First-principles data

Compound & Case & Method & Result \\
\hline
the fourth transition state in the aqueous cleavage of the Si-O bond of Si(OSiH3)F2-OSiH3 (a cluster model of SiO2) by HO2⁻ (keeping its O-O bond) & 3 further explicit waters, etchant at 1 mol/L, associative path; at this point: Si-O breaks & B3LYP-D4/C-PCM & Si–O distance to the leaving group 2.440 Å; imaginary frequency magnitude 56 cm-1 \\
second transition state in the aqueous cleavage of the Si-O bond of SiF3-OSO2OH (a cluster model of SiO2 in sulfuric acid) by HF with H3O⁺ & 3 further explicit waters, etchant at 1 mol/L, its parts already together, associative path; at this point: Si-O breaks & B3LYP-D4/C-PCM & Si–O distance to the leaving group 2.262 Å; imaginary frequency magnitude 53 cm-1 \\
fourth transition state in the aqueous cleavage of the Si-O bond of Si(OSiH3)2(OH)-OSiH3 (a cluster model of SiO2) by water (helped by H2PO4⁻) & 3 further explicit waters, etchant at 1 mol/L, associative path; at this point: Si-O breaks & B3LYP-D4/C-PCM & Si–O distance to the leaving group 2.256 Å; imaginary frequency magnitude 93 cm-1 \\
second intermediate in the aqueous cleavage of the Si-O bond of SiF3-OSiH3 (a cluster model of SiO2) by HF2⁻ with NH4⁺ & 3 further explicit waters, etchant at 1 mol/L, its parts already together, associative path; at this point: adduct & B3LYP-D4/C-PCM & Si–O distance to the leaving group 1.886 Å \\
SiO2 model cluster Si(OSiH3)F2-OSiH3 at the second intermediate of its silicon–oxygen bond cleavage by HF in aqueous medium & 6 further explicit waters, etchant at 1 mol/L, associative path; at this point: adduct & B3LYP-D4/C-PCM & Si–O distance to the leaving group 1.771 Å \\